Simulation summary

PBE run on FeNiB2 (Pmc21) finished: electronic density of states near the Fermi level (within about 0.4 eV) = 0.410 states/eV per atom
r2SCAN run on O4 Ti1 W1 (Cmmm) finished: electronic density of states near the Fermi level (within about 0.4 eV) = 0.553 states/eV per atom